DFT results

According to N12-SX, a (010)-oriented surface of Zn3Cd2Se2Te3 (Cm, #8) (film 8.6 angstroms in thickness) has a theoretical smallest valence-to-conduction band gap at the same k-point of 2.455 eV. At the r2SCAN level, Pb_Te^× in Pb4S2SeTe (R-3m, #166) (32-atom supercell) shows a theoretical E_LUMO − E_HOMO of 0.000 eV. At the PBEsol level, Ge_Ta in TaGdO4 (P2/c, #13) (1 in every 4 substituted) shows a M_tot per cell of 27 Bohr magnetons and a largest local spin magnetic moment μ_spin of 6.867 Bohr magnetons. According to PBEsol, a neutral Au vacancy (next to 12 Au) in PtAu7 (Fm-3m) (32-atom cell, Pt-rich) has a formation energy of 0.59 eV.